At the TASK level, a Ga dangling bond (backed by three N) with added Cl near the interface of SiO2 on the polar faces of Al0.25Ga0.75N (0.6 Å into the Al0.25Ga0.75N from interface 1, the metal face, (0001), of Al0.25Ga0.75N against SiO2) (remark: one site in one model; a metastable level in HSE06; a lower structure may be missing; the passivant also bonds to other atoms; a nearby site is lower; a lower state of another sort isn't counted; the same calculation in HSE06 missed its lab check) shows a thermodynamic charge-state transition energy (-1/-2) from the valence band top of Al<sub>0.25</sub>Ga<sub>0.75</sub>N of 3.67 eV.